Calculated properties

Compound, System, Method, Result
gas-phase ligand exchange between InH(CH3)2 and BH3 to form InH2(CH3) and BH2CH3, -, ωB97X-D3(BJ), "length of the reacting In–C bond in the first reactant 2.15 Å; BO_Mayer(In–C) of the reacting bond in reactant 1 1.02; In Hirshfeld charge (first reactant) 0.55 e; B–H bond length (reacting bond, second reactant) 1.20 Å; Mayer's bond order for the reacting boron-hydrogen bond in the second-listed reactant 0.98; Hirshfeld partial charge on the B atom of the second reactant 0.18 e"
saddle point of the gas-phase In(CH3)3 + HN(CH3)2 → In(N(CH3)2)(CH3)2 + CH4 protolysis step, via the spin-singlet route, ωB97X-D3(BJ), interatomic distance R(In-C) of the cleaving bond 2.48 Å; In–C Mayer BO (bond being broken) 0.48; interatomic distance R(H-N) of the cleaving bond 1.34 Å; H–N Mayer BO (bond being broken) 0.36; bond-forming In···N distance 2.19 Å; Mayer bond order of the forming In-N bond 0.45
gas-phase ligand exchange between In(C2H5)(CH3)2 and Zn(C2H5)2 to form In(C2H5)2(CH3) and Zn(C2H5)(CH3), -, ωB97X-D3(BJ), "length of the reacting In–C bond in the first reactant 2.15 Å; BO_Mayer(In–C) of the reacting bond in reactant 1 1.03; In Hirshfeld charge (first reactant) 0.59 e; Zn–C bond length (reacting bond, second reactant) 1.96 Å; Mayer's bond order for the reacting zinc-carbon bond in the second-listed reactant 0.97; Hirshfeld partial charge on the Zn atom of the second reactant 0.48 e"